| crystal | symmetry | case | functional | remark | result |
|---|---|---|---|---|---|
| TiHgNSb | P3m1 | under 6 GPa | DFT (r2SCAN) | doubtful | density of states N(E) averaged over approximately EF ± 0.2 eV 0.092 states/eV per atom |
| NbTa2P3 | P-3m1 | - | DFT-PBEsol | - | density of states N(E) averaged over approximately EF ± 0.2 eV 0.658 states/eV per atom; modulus of rigidity (Hill average) 84.85 GPa; polycrystalline Young's modulus (Hill) 222.0 GPa; second-order elastic constant C11 304.5 GPa; second-order elastic constant C12 111.3 GPa; second-order elastic constant C13 163.6 GPa |
| Fe2SSe | P-6m2 | - | DFT-PBEsol | - | density of states N(E) averaged over approximately EF ± 0.2 eV 0.991 states/eV per atom |
| CoSe (cobalt(II) selenide) | Fm-3m | under 3 GPa | DFT-PBEsol | - | density of states N(E) averaged over approximately EF ± 0.2 eV 1.197 states/eV per atom; average Fermi velocity 4.164 10⁵ m/s; modulus of rigidity (Hill average) 35.29 GPa; polycrystalline Young's modulus (Hill) 98.70 GPa; second-order elastic constant C11 295.8 GPa; second-order elastic constant C12 94.64 GPa |
| Al2Zr4CN | P-3m1 | ε_[11-20] = -4.5%, uniaxial | DFT-PBE | - | density of states N(E) averaged over approximately EF ± 0.2 eV 0.374 states/eV per atom |
| PtBi | P63/mmc | on the lattice of PtSn | WC | - | density of states N(E) averaged over approximately EF ± 0.2 eV 0.421 states/eV per atom; average Fermi velocity 8.865 10⁵ m/s |
| PbSi3C2Ge2 | P3m1 | - | GFN1-xTB (tight binding) | - | density of states N(E) averaged over approximately EF ± 0.2 eV 0.208 states/eV per atom |
| Al2CoIr | Fm-3m | - | DFT (LDA) | - | density of states N(E) averaged over approximately EF ± 0.2 eV 0.423 states/eV per atom; average Fermi velocity 3.433 10⁵ m/s |
| Sn4Cu | Ccce | uniaxial [010] strain of -3%, laterally clamped | DFT-PBEsol | doubtful | density of states N(E) averaged over approximately EF ± 0.2 eV 0.445 states/eV per atom |
| Sn2VS6 | P-3m1 | ε_[0001] = +3%, uniaxial | rev-vdW-DF2 | - | density of states N(E) averaged over approximately EF ± 0.2 eV 0.293 states/eV per atom; DOS spin polarization near EF 90.34 %; highest spin magnetic moment among all atomic sites 1.126 μB; E_strain 1.097 meV per atom; σ_uniaxial (tensile > 0) 0.746 GPa |
| FeMnTi2 | P4/mmm | +2.25% equibiaxial strain in (001), other strain components zero | DFT (LDA) | - | density of states N(E) averaged over approximately EF ± 0.2 eV 0.693 states/eV per atom; average Fermi velocity 3.536 10⁵ m/s; DOS spin polarization near EF -38.53 %; highest spin magnetic moment among all atomic sites 0.674 μB |
| FeMnB2 | Pmc2_1 | - | DFT-PBEsol | - | density of states N(E) averaged over approximately EF ± 0.2 eV 0.497 states/eV per atom; DOS spin polarization near EF -59.81 %; highest spin magnetic moment among all atomic sites 1.690 μB |
| CrVTe4 | P2/m | - | DFT (LDA) | - | density of states N(E) averaged over approximately EF ± 0.2 eV 0.783 states/eV per atom; DOS spin polarization near EF 68.07 %; highest spin magnetic moment among all atomic sites 2.471 μB |
| MoW2 | P-3m1 | - | DFT-PBEsol | - | density of states N(E) averaged over approximately EF ± 0.2 eV 0.492 states/eV per atom; average Fermi velocity 8.003 10⁵ m/s; direction-averaged Drude plasma frequency 7.898 eV; intraband plasma energy for polarisation parallel to the basal plane 7.876 eV; c-axis Drude plasma frequency 7.942 eV; (ρλ)_avg over directions 7.418 10⁻¹⁶ Ω m² |
| MoTi3N2 | Imm2 | -3% equibiaxial strain in (001), other strain components zero | DFT (r2SCAN) | - | density of states N(E) averaged over approximately EF ± 0.2 eV 0.584 states/eV per atom |
| NbSnSr2O6 | P4/mmm | - | DFT-PBEsol | - | density of states N(E) averaged over approximately EF ± 0.2 eV 0.323 states/eV per atom |